First-principles data

Ge2NPO [Cc] was studied in DFT-PBEsol, where its volume equals 16.4 Å^3/atom.
ordered Ti0.5Zr0.5O2 [Cmmm, no. 65] (with the lattice vectors of HfZrO4) was studied in DFT-PBEsol, where its average nearest-neighbor distance equals 2.048 angstrom and its avg. NN distance at the Ti site (6 neighbors) equals 2.037 angstrom.